First-principles data

At the DFT (PBEsol) level, Si₃GeSn₂ in Imm2, orthorhombic shows a lowest q = 0 optical phonon frequency ν_opt (minus sign if imaginary) of 55.85 cm-1.
At the DFT (PBEsol) level, ordered Ta₀.₅Nb₂.₅CN₂ in P1, triclinic shows a density of states within about 0.4 eV of the Fermi energy of 0.344 states/eV per atom.
At the DFT-LDA level, SrCaSn2O6 in Fm-3m (remark: doubtful) shows a hole effective mass (harmonic mean over directions) of 0.970 m_e.
According to HSE06@PBE, a (112̄0)-oriented surface of ordered Sn₀.₅Si₀.₅C in R3m, rhombohedral (d_slab = 6.7 Å) has a computed bandgap of 1.08 eV.
According to PBEsol+D3(BJ), C14 SrMg₂ in P6₃/mmc, hexagonal has a density of states within about 0.4 eV of the Fermi energy of 0.776 states/eV per atom.
At the DFT (PBE) level, an I dopant on a S site in ordered LaSe₀.₇₅S₀.₂₅ in Pm3̄m, cubic (1/4 substitution) shows a density of states within about 0.4 eV of the Fermi energy of 0.637 states/eV per atom.
According to DFT (PBEsol), a N dopant on an O site (6-fold site) in ordered SrZr₀.₅Ti₀.₅O₃ in I4/m, tetragonal (1/18 substitution) has a computed largest energy gap near the Fermi level of 1.952 eV and a computed gap between the highest occupied and lowest unoccupied levels of 0.000 eV.
At the optB88-vdW level, a Ga dopant on a Si site (10-fold site) in TiTaSi₄ in F222, orthorhombic (1/24 substitution) (remark: doubtful: it includes the strain energy of another functional's geometry) shows a substitution energy of 0.12 eV.
According to DFT (PBE), a Nb dopant on a Zr site in anatase-type ZrO₂ (1/10 substitution) (remark: doubtful: it includes the strain energy of another functional's geometry) has a substitution energy of 3.74 eV.
At the DFT (PBE) level, a (110)-oriented surface of rock-salt LiCl (d_slab = 7.2 Å) shows a VBM depth below vacuum of 6.87 eV.
According to DFT (PBE), a (101̄0)-oriented surface of InScO₃ in P6₃/mmc, hexagonal (d_slab = 12.0 Å) has a VBM depth below vacuum of 5.42 eV.
According to r2SCAN meta-GGA, a S dopant on a P site in LaNi₂P₂ in I4/mmm, tetragonal (dopant: S, 5.56%) has a density of states within about 0.4 eV of the Fermi energy of 0.552 states/eV per atom.